Ru4Sr3O16 (P-4) by DFT (r2SCAN) => formation energy per atom -1.6 eV atom⁻¹
SnHf3Si4O16 (P-4m2) by DFT (r2SCAN) => formation energy per atom -3.2 eV atom⁻¹
HgCdP4 (Pc) by r2SCAN+rVV10 => formation energy per atom -0.1 eV atom⁻¹
Mg4NbRh4Ga (Amm2) by DFT (r2SCAN) => formation energy per atom -0.6 eV atom⁻¹
Bi2Ge3Se6 (R3m) by r2SCAN+rVV10 => formation energy per atom -0.3 eV atom⁻¹
Os3Ru2V (P-62m) by DFT (r2SCAN) => formation energy per atom -0.1 eV atom⁻¹
Hf2CsN3 (R-3m) by DFT (r2SCAN) => formation energy per atom -1.4 eV atom⁻¹
CuRa4AsS3 (P6_3/mmc) by DFT (r2SCAN) => formation energy per atom -1.8 eV atom⁻¹
Zn3SeS2 (I-4m2) by DFT (r2SCAN) => formation energy per atom -0.9 eV atom⁻¹
Pd24CuEr4Na3O32 (Imm2) by DFT (r2SCAN) => formation energy per atom -1.2 eV atom⁻¹
SnHfN2 (P2_1/m) by DFT (r2SCAN) => formation energy per atom -0.9 eV atom⁻¹
K3NaLa4O8 (Pmm2) by DFT (r2SCAN) => formation energy per atom -2.9 eV atom⁻¹